Simulation summary

| compound | space group | case | functional | remark | result |
|---|---|---|---|---|---|
| BaSrNbTiO6 | P4mm | -2.4% biaxial strain in the (001) plane | SevenNet-0 (machine-learned potential) | - | volume 13.0 Å³/atom |
| Hf4CN2 | I-4m2 | -0.75% [110] uniaxial strain | PET-OMat-S (machine-learned potential) | - | energy relative to the unstrained cell 0.784 meV/atom; uniaxial stress, positive in tension -2.490 GPa |
| Al2PAs | P3m1 | +3.6% [1-100]/[0001] shear strain | GW (G₀W₀@LDA) | - | theoretical band gap 2.18 eV |
| RbAlH4 | I-4m2 | - | vdW-DF2 | - | theoretical smallest direct gap 4.569 eV |
| Sr2TiZrO6 | P4/mcc | - | DFT (PBE) | doubtful: it includes the strain energy of another functional's geometry | formation energy -3.18 eV/atom |
| VO2 | P4_2/mnm | cell parameters taken from SnO2 | DFT (PBE) | - | density of states within about 0.2 eV of the Fermi level 1.086 states/eV per atom; spin polarisation near the Fermi level 100 %; elastic constant C11 40.75 GPa; elastic constant C12 -61.89 GPa; elastic constant C13 74.57 GPa; elastic constant C33 148.3 GPa |
| InSc2AlN4 | P3m1 | - | r2SCAN meta-GGA | - | hole mass (harmonic mean over directions) 0.828 m_e |
| MoNi | P4/mmm | +1.6% equibiaxial strain in (001) | rSCAN | - | density of states within about 0.2 eV of the Fermi level 0.936 states/eV per atom; mean Fermi velocity 4.140 10⁵ m/s |